Calculated properties

compound & symmetry & theory & result \\
\hline
LiScAs2O7 & C2 & r²SCAN + spin-orbit coupling & spin splitting of the valence band 0.00 meV; energy separation of the spin-split conduction bands 0.00 meV \\
NaH3F4 & R-3c & r²SCAN + spin-orbit coupling & spin splitting of the valence band 0.00 meV; k-linear spin-splitting coefficient of the valence band 0.00 eV Å; energy separation of the spin-split conduction bands 0.00 meV; conduction-band spin-splitting constant α 0.00 eV Å \\
K$_2$H$_2$Po & C2/c, no. 15 & r²SCAN + spin-orbit coupling & spin splitting of the valence band 0.00 meV; k-linear spin-splitting coefficient of the valence band 0.00 eV Å; energy separation of the spin-split conduction bands 0.00 meV; conduction-band spin-splitting constant α 0.00 eV Å \\
NaAt·2H$_2$O & P$\bar{1}$, no. 2 & r²SCAN + spin-orbit coupling & spin splitting of the valence band 0.00 meV; k-linear spin-splitting coefficient of the valence band 0.00 eV Å; energy separation of the spin-split conduction bands 0.00 meV; conduction-band spin-splitting constant α 0.00 eV Å \\
MgSrAsF & P4/nmm, no. 129 & r²SCAN + spin-orbit coupling & spin splitting of the valence band 0.00 meV; k-linear spin-splitting coefficient of the valence band 0.00 eV Å; energy separation of the spin-split conduction bands 0.00 meV; conduction-band spin-splitting constant α 0.00 eV Å \\
Rb4RuH6 & R-3c & r²SCAN + spin-orbit coupling & spin splitting of the valence band 0.00 meV; k-linear spin-splitting coefficient of the valence band 0.00 eV Å; energy separation of the spin-split conduction bands 0.00 meV; conduction-band spin-splitting constant α 0.00 eV Å \\
HgCu$_2$GeSe$_2$S$_2$ & Fmm2, no. 42 & r²SCAN + spin-orbit coupling & spin splitting of the valence band 37 meV; energy separation of the spin-split conduction bands 16 meV; conduction-band spin-splitting constant α 0.73 eV Å \\
ZrLiKTe$_3$ & P2$_1$/m, no. 11 & r²SCAN + spin-orbit coupling & spin splitting of the valence band 0.00 meV; k-linear spin-splitting coefficient of the valence band 0.00 eV Å; energy separation of the spin-split conduction bands 0.00 meV; conduction-band spin-splitting constant α 0.00 eV Å \\
IrTl$_2$NaCl$_6$ & Fm$\bar{3}$m, no. 225 & r²SCAN + spin-orbit coupling & spin splitting of the valence band 0.00 meV; k-linear spin-splitting coefficient of the valence band 0.00 eV Å; energy separation of the spin-split conduction bands 0.00 meV; conduction-band spin-splitting constant α 0.00 eV Å \\
AuFr$_2$SbCl$_6$ & Fm$\bar{3}$m, no. 225 & r²SCAN + spin-orbit coupling & spin splitting of the valence band 0.00 meV; k-linear spin-splitting coefficient of the valence band 0.00 eV Å; energy separation of the spin-split conduction bands 0.00 meV; conduction-band spin-splitting constant α 0.00 eV Å \\
TlH$_2$PO$_3$ & Pna2$_1$, no. 33 & r²SCAN + spin-orbit coupling & spin splitting of the valence band 5 meV; energy separation of the spin-split conduction bands 63 meV; conduction-band spin-splitting constant α 0.42 eV Å \\
C6H6BFO2 & P21/c & r²SCAN + spin-orbit coupling & spin splitting of the valence band 0.00 meV; k-linear spin-splitting coefficient of the valence band 0.00 eV Å; energy separation of the spin-split conduction bands 0.00 meV; conduction-band spin-splitting constant α 0.00 eV Å \\
grossular garnet Al$_2$Ca$_3$Si$_3$O$_{12}$ & - & r²SCAN + spin-orbit coupling & spin splitting of the valence band 0.00 meV; k-linear spin-splitting coefficient of the valence band 0.00 eV Å; energy separation of the spin-split conduction bands 0.00 meV; conduction-band spin-splitting constant α 0.00 eV Å \\
Y$_6$Sr$_7$SF$_{30}$ & R$\bar{3}$, no. 148 & r²SCAN + spin-orbit coupling & spin splitting of the valence band 0.00 meV; k-linear spin-splitting coefficient of the valence band 0.00 eV Å; energy separation of the spin-split conduction bands 0.00 meV; conduction-band spin-splitting constant α 0.00 eV Å \\
C$_{13}$H$_{15}$FO$_2$ & P$\bar{1}$, no. 2 & r²SCAN + spin-orbit coupling & spin splitting of the valence band 0.00 meV; k-linear spin-splitting coefficient of the valence band 0.00 eV Å; energy separation of the spin-split conduction bands 0.00 meV; conduction-band spin-splitting constant α 0.00 eV Å \\
RbFrBr$_2$ & R$\bar{3}$m, no. 166 & r²SCAN + spin-orbit coupling & spin splitting of the valence band 0.00 meV; k-linear spin-splitting coefficient of the valence band 0.00 eV Å; energy separation of the spin-split conduction bands 0.00 meV; conduction-band spin-splitting constant α 0.00 eV Å \\